Computed values

Crystal, Space group, Theory, Remark, Surface energy [J/m2], lab value
24R-SiC(0001) surface, -, r²SCAN, may be polar, 4.23, SiC (phase not stated): mean surface energy = 2.8 J/m² (ceramic)
monoclinic FeNbO4(111) surface, P2/c, r2SCAN+U, -, 0.97, -